Computed values

clean ruthenium (0001) surface, reaction Ru(cymene)(chd) → C16H21Ru* + H* (by C-H scission; Ru(cymene)(chd) = (1,3-cyclohexadiene)(p-cymene)ruthenium) at a full inhibitor layer of aniline (bound by aniline → C6H6N* + ½ H2; 1.9 per nm²), less one molecule per cell,, surface cell area 1.57 nm² by r²SCAN+rVV10 (remark: not checked against measurements) → energy change of reaction from isolated reactants to adsorbed products -2.61 eV
the reaction Me-amd* + N2H4* → HMe-amd* + NH2NH* on Ni(111), HMe-amd: N,N'-dimethylacetamidine, Me-amd: N,N'-dimethylacetamidinate by RPBE//rev-vdW-DF2 (remark: not checked against measurements) → ΔE of reaction with adsorbates at infinite separation 0.10 eV
AlFI2(a) → AlI2(a) + F(a) on the Al-terminated (110) face of Al3Ti by rev-vdW-DF2 (remark: this method puts whole depositions too far uphill) → ΔE of reaction with adsorbates at infinite separation 0.35 eV
the reaction CH3OH* → CH2OH* + H* on Si-terminated tetragonal WSi2(112) by rev-vdW-DF2 (remark: not checked against measurements) → ΔE of reaction with adsorbates at infinite separation -0.44 eV
CH3C(CH3)(O)NC(CH3)N* fragmentation step giving CH3C(CH3)O* + CH3C(N)N* on an Cu(111) slab by optB88-vdW//rev-vdW-DF2 (remark: not checked against measurements) → ΔE of reaction with adsorbates at infinite separation 1.00 eV
the reaction cyclo[CH(SiH2)CHCHCHCH]* → (Cp)* + SiH2* on Si-terminated hexagonal MoSi2(10-11) by optB88-vdW//rev-vdW-DF2 (remark: not checked against measurements) → ΔE of reaction with adsorbates at infinite separation 0.32 eV
elementary step *Ti(NH2)Br4 → *Ti(HBr)(NH)Br3 on the N/Ti-terminated (100) surface of TiN by r²SCAN+rVV10//rev-vdW-DF2 (remark: this method puts whole depositions too far uphill) → ΔE of reaction with adsorbates at infinite separation 1.33 eV
clean molybdenum (110) surface, reaction Ru(EtCp)2 → C14H17Ru* + H* (by C-H scission; Ru(EtCp)2 = bis(ethylcyclopentadienyl)ruthenium) at a full inhibitor layer of butanethiol (bound by BuSH → C4H9S* + ½ H2; 5.9 per nm²), less one molecule per cell,, surface cell area 1.54 nm² by rev-vdW-DF2//r²SCAN+rVV10 (remark: not checked against measurements; the inhibitors move aside, over an unknown barrier) → energy change of reaction from isolated reactants to adsorbed products 0.57 eV